- Hf2Ta2C3 (R-3m): DFT-LDA bulk modulus B0 269 GPa
- Pt3Pd3Ti2 (#194): DFT (r2SCAN) bulk modulus B0 229 GPa
- ScLi3O3 (#148): DFT (r2SCAN) bulk modulus B0 110 GPa
- MnNa2GeO4 (#7): r2SCAN+U bulk modulus B0 73 GPa
- double perovskite TaInCa2O6: r2SCAN+rVV10 bulk modulus B0 169 GPa
- Ni8MnY3 (#160): DFT (r2SCAN) bulk modulus B0 134 GPa
- Zr3Cu4Si2 (P-62m): DFT (r2SCAN) bulk modulus B0 150 GPa
- AlFe3Mn4 (#71): DFT (r2SCAN) bulk modulus B0 111 GPa